DFT results

[r2SCAN meta-GGA] amorphous InGaZnO_x (In/Ga/Zn molar ratio 1/3/2), O atom (bonded to 3 Ga; 3.39 Å from the defect) at interstitial H (charge -1; as a hydroxyl; nearest metals Zn at 2.2 Å, Ga at 2.5 Å, Ga at 2.7 Å, In at 2.8 Å and Ga at 3.0 Å) (remark: such values missed their lab check; a learned potential made the glass; it may ionize in a larger cell; metals trap two of the electrons, and in HSE06 such forms are almost never as stable as charge +1; includes a lasting rearrangement of the glass): ¹⁷O QCC (C_Q) = 5.98 MHz, η (EFG) = 0.11